Within GGA-PBEsol, NiZn (Pmma) is found to have a net magnetic moment μ of 0.00 μB/atom.
Within r2SCAN+rVV10, germanium monoarsenide (P6$_{3}$/mmc) is found to have an atomic volume of 23.7 A^3/atom.
platinous sulfide (P4$_{2}$/m) was studied in r2SCAN+D4, where its electron effective mass for density of states calculations equals 0.72 m0, its smallest splitting between the lowest and next conduction bands near the conduction band minimum equals 1.54 eV, its lightest principal electron mass equals 0.56 m0, its m*$_{e}$ along the heaviest axis equals 1.01 m0, its vertical energy gap from the conduction band edge to the next band up equals 1.56 eV and its m*$_{DOS}$,h equals 3.40 m0.
Be$_{7}$Rh$_{4}$ (P-6m2) was studied in r²SCAN, where its atomic volume equals 10.2 A^3/atom.
Ca$_{2}$H$_{6}$Ru (Fm-3m) was studied in r2SCAN, averaged at 300 K, where its average hole effective mass equals 12.13 m0.
Within r²SCAN, Lu$_{2}$Ru (I4/mmm) is found to have a minimum over directions of the r2SCAN phonon-limited resistivity ρ at room temperature of 7.63 uOhm cm, a resistivity anisotropy ρ$_{max}$/ρ$_{min}$ (r2SCAN) of 3.4, a phonon contribution to the resistivity at 77 K (Ziman formula, r2SCAN meta-GGA) of 2.90 uOhm cm, a temperature coefficient of resistivity (TCR) due to electron-phonon scattering at room temperature, calculated with r2SCAN of 0.346 % per K, a Drude mean free time of electrons at room temperature from the r2SCAN functional of 26.7 fs and a Drude plasma frequency calculated with r2SCAN of 3.57 eV.
CdInPt$_{4}$Si (P4/mmm) was studied in phonons alone in r2SCAN, at 300 K, where its mean free path of conduction electrons at room temperature with the r2SCAN meta-GGA equals 25.3 nm.
Within r²SCAN, B$_{5}$Nb$_{3}$ (P-62m) is found to have an atomic volume of 10.1 A^3/atom.
Within r2SCAN+rVV10, NaInSi2As4 (I-4) is found to have a volumetric mass density of 4.23 g cm⁻³, a decomposition energy ΔE$_{d}$ (compound minus competing phases) of 97 meV/atom and a cohesive energy E$_{c}$ of 3.40 eV atom⁻¹.
titanium(III) phosphide (P6$_{3}$/mmc) was studied in r²SCAN, where its volumetric mass density equals 4.23 g cm⁻³, its decomposition energy ΔE$_{d}$ (compound minus competing phases) equals -177 meV/atom, its cohesive energy E$_{c}$ equals 5.35 eV atom⁻¹ and its density of states at the Fermi level equals 0.39 per eV per atom. Measurements on it find a density of 4.08 g/cm³ (crystal or theoretical maximum density).
Within r²SCAN, Ac$_{2}$BeO$_{6}$Sn (R-3) is found to have an atomic volume of 12.3 A^3/atom.
Within r²SCAN, CaMnPH (P4/nmm) is found to have a largest local moment of 3.57 μ_B, a net magnetization of 0.00 T and a magnetic energy difference ΔE = E$_{other}$ − E$_{FM}$ (lowest-energy other order) of -481 meV per magnetic atom.
Within r²SCAN, Rb6CdP (P3m1) is found to have a volumetric mass density of 2.15 g cm⁻³, a decomposition energy ΔE$_{d}$ (compound minus competing phases) of 77 meV/atom, a cohesive energy E$_{c}$ of 1.24 eV atom⁻¹ and a density of states at the Fermi level of 0.61 per eV per atom.
Within r2SCAN+rVV10, AuNa$_{3}$Te$_{2}$ (Ibam) is found to have a net magnetic moment μ of 0.00 μB/atom.
Within GGA-PBEsol, NaCoF3 (Cmcm) is found to have a largest local moment of 2.50 μ_B, a net magnetization of 0.00 T and a magnetic energy difference ΔE = E$_{other}$ − E$_{FM}$ (lowest-energy other order) of -30 meV per magnetic atom. Experiment gives NaCoF3 (Pnma) an ordered moment of 3.4 μB (for Co, 4.2 K).
Within DFT-LDA, Ba$_{2}$Pt (Pnma) is found to have a volumetric mass density of 6.49 g cm⁻³ and a density of states at the Fermi level of 0.43 per eV per atom.